First-principles data

r²SCAN+SOC gives tetragonal Cu2MgTiSe4 [I-42m, #121] (remark: The undoped crystal's own electrons and holes change the coefficient by 10 μV/K or more up to 10¹⁸ per cm³ at 600 K and up to 10¹⁹ at 900 K, and the second set's often at heavier doping and lower temperature too. Those values hang on the gap, and on giving electrons and holes the same relaxation time. r2SCAN usually makes a gap too narrow. HSE06 gives these bands a gap of 1.71 eV) an intrinsic thermopower at 600 K with a scattering rate proportional to the density of states of -607 uV/K and an intrinsic thermopower at 900 K with a scattering rate proportional to the density of states of -355 uV/K. r2SCAN predicts that beta-gallium(III) selenide [Cc, #9] has a frequency of the strongest IR mode of 214 cm^-1, an integrated intensity of the strongest infrared absorption band of 223 km/mol, a total IR intensity of 1018 km/mol and an ωLO,max of 298 cm^-1.